r2SCAN gives Ba substituting for Lu (Ba_Lu) (site 2 of 3) in YLuO3 (No. 8) (site fraction 1/6) a substitution energy of 5.34 eV.